First-principles data

Q: What does PBE0-D3(BJ)//ωB97X-D3(BJ) give for the gas-phase DEA reaction AlH(CF₃) + e⁻ → Al(CF₃) + H⁻ (remark: not checked against measurements)?
A: The thermochemical threshold Eth(0 K) is 1.34 eV.